Simulation summary

La(CN2)F [Cmcm] / DFT-r2SCAN / cv at 298 K 0.459 kJ/(kg K)
BaSi2P2 [P42mc] / DFT-r2SCAN / cv at 298 K 0.421 kJ/(kg K)
Sr₂BaS₃ [P3̄m1, trigonal] / r2SCAN+rVV10 / cv at 298 K 0.348 kJ/(kg K)
Zn₂MgP₂ [P3̄m1, trigonal] / DFT-r2SCAN / cv at 298 K 0.528 kJ/(kg K)
Ni(VO)₂(PO₄)₂·4H₂O [I4/m, tetragonal] / r2SCAN+U / cv at 298 K 0.823 kJ/(kg K)
YMgO₄B [Pnma, orthorhombic] / DFT-r2SCAN / cv at 298 K 0.631 kJ/(kg K)
SrBiSbO6 [P-31c] / DFT-r2SCAN / cv at 298 K 0.336 kJ/(kg K)
CsCaCO₃F [P6̄2m, hexagonal] / DFT-r2SCAN / cv at 298 K 0.507 kJ/(kg K)
MoCu₂O₅ [C2/m, monoclinic] / DFT-r2SCAN / cv at 298 K 0.505 kJ/(kg K)
Ga₂TeS₂ [Cc, monoclinic] / r2SCAN+rVV10 / cv at 298 K 0.345 kJ/(kg K)
Ti₄CaO₉ [P4/n, tetragonal] / DFT-r2SCAN / cv at 298 K 0.682 kJ/(kg K)
Mg2Si5N8 [Cc] / DFT-r2SCAN / cv at 298 K 0.716 kJ/(kg K)
Ni₃Li₂AsO₈ [R3̄, rhombohedral] / r2SCAN+U / cv at 298 K 0.620 kJ/(kg K)
Nb₂Ba₂O₇ [Cmc2₁, orthorhombic] / DFT-r2SCAN / cv at 298 K 0.382 kJ/(kg K)
H-type La₂Si₂O₇ / DFT-r2SCAN / cv at 298 K 0.430 kJ/(kg K)
Rb2Ni2TeO6 [C2/m] / r2SCAN+U / cv at 298 K 0.427 kJ/(kg K)
zabuyelite (Li₂CO₃) [C2/c, monoclinic] / DFT-r2SCAN / cv at 298 K 1.24 kJ/(kg K)
PbK₄O₄ [P1̄, triclinic] / DFT-r2SCAN / cv at 298 K 0.470 kJ/(kg K)
LiSbF₆ [R3̄, rhombohedral] / DFT-r2SCAN / cv at 298 K 0.660 kJ/(kg K)
tetragonal BiOBr / r2SCAN+rVV10 / cv at 298 K 0.222 kJ/(kg K)
RhInF₆ [R3̄, rhombohedral] / DFT-r2SCAN / cv at 298 K 0.493 kJ/(kg K)
V₂Ba₃O₃S₄ [P6₃, hexagonal] / DFT-r2SCAN / cv at 298 K 0.375 kJ/(kg K)
Rb₂S₃ [Cmc2₁, orthorhombic] / r2SCAN+rVV10 / cv at 298 K 0.436 kJ/(kg K)
InPbBr₃ [P2₁/m, monoclinic] / r2SCAN+rVV10 / cv at 298 K 0.220 kJ/(kg K)